Computed values

1. hexagonal Y2CN2O2 in P63/mmc, No. 194, neutral interstitial oxygen, 42-atom supercell, elemental reference states: BLYP (remark: doubtful: it includes the strain energy of another functional's geometry) formation energy 1.2 eV
2. In8Te4Se3S in P3m1: HSE06+D3(BJ) calculated largest gap near EF 0.770 eV, calculated occupied-unoccupied gap 0.770 eV
3. tetragonal YHfSb in P4/nmm, No. 129, (100) surface, 8.5 Å thick film: HSE12s mean density of states in a window of roughly ±0.2 eV centred on EF 0.895 states/eV per atom
4. monoclinic Pd3InSn2 in C2/m, No. 12, gallium-on-indium substitution, site fraction 1/6: DFT-PBEsol substitutional energy 0.0 eV
5. rhombohedral HfTiN2 in R-3m, No. 166, (11-20) surface, 9.3 Å thick film: DFT-PBEsol calculated bandgap energy 0.0 eV
6. monoclinic Sn4GeC3 in Cm, No. 8: DFT (LDA) mean density of states in a window of roughly ±0.4 eV centred on EF 0.189 states/eV per atom
7. orthorhombic Ir4Cu3Pd in C222, No. 21: hybrid DFT (HSE06) bulk modulus B 263 GPa
8. orthorhombic TiAl2 in Cmmm, No. 65, ruthenium-on-aluminum substitution (site 1 of 3), site fraction 1/24: vdW-DF3-opt1 (remark: doubtful: it includes the strain energy of another functional's geometry) substitutional energy -0.2 eV
9. tetragonal ScZrRuGa in P4mm, No. 99, (110) surface, 6.9 Å thick film: DFT (r2SCAN) mean NN distance 2.767 Å, vertical distance between the film's topmost and bottommost nuclei 4.919 Å, minimum nearest-neighbour distance 2.619 Å
10. trigonal Sr3Cu2Fe2As4 in P-3m1, No. 164: PBEsol+DMFT largest long-lived d-shell local moment in the paramagnetic state 2.598 Bohr magnetons, largest instantaneous d-shell magnetic moment 2.799 Bohr magnetons
11. trigonal Hf3Zr2TaN6 in P3m1, No. 156, neutral tantalum-on-hafnium antisite defect (site 3 of 3), 48-atom supercell, elemental reference states: DFT (r2SCAN) (remark: doubtful) formation energy 1.5 eV
12. monoclinic SnPtS3Se in C2/m, No. 12, bismuth-on-platinum substitution, site fraction 1/8: DFT (r2SCAN) substitutional energy 1.2 eV